Computed values

| Compound | Space group | System | Functional | Result |
|---|---|---|---|---|
| PdPt3GeSi3 | Pm | (010) in-plane biaxial strain of -0.5% | PET-MAD-S 1.6 (machine-learned potential) | energy relative to the unstrained cell 0.452 meV/atom; mean in-plane stress, positive in tension -0.880 GPa |
| ordered In0.25Al0.75N | Cm | - | PBEsol | calculated band gap 2.06 eV |
| Ta2HfN3 | P-3m1 | - | SCAN | density of states within about 0.2 eV of the Fermi level 0.358 states/eV per atom |
| Pb7SeTe6 | C2/m | +1.6% biaxial strain in the (001) plane | PBEsol | volume 33.3 Å³/atom |
| NiCoRu2 | P3m1 | - | PBE | resistivity times mean free path, ρλ (mean over directions) 6.194 10⁻¹⁶ Ω m²; resistivity times mean free path, ρλ (in the basal plane) 6.245 10⁻¹⁶ Ω m²; resistivity times mean free path, ρλ (along c) 6.093 10⁻¹⁶ Ω m² |
| CdZn4S5 | P3m1 | +2% biaxial strain in the (0001) plane, other dimensions held | PBE | hole mass (harmonic mean over directions) 0.644 m_e |
| RuPt5Ge2Si | Pm | (100) in-plane biaxial strain of -1% | PBE | lattice constant a 6.474 Å; lattice constant b 3.718 Å; lattice constant c 6.403 Å; density 14.99 g/cm³; mean distance to the nearest neighbour 2.435 Å; shortest distance from Si to its first shell of neighbours 2.346 Å |
| Co3Fe | Pmmm | uniaxial strain ε = +2% along [010] | EAM (force field) | energy relative to the unstrained cell 1.040 meV/atom; uniaxial stress, positive in tension 1.654 GPa |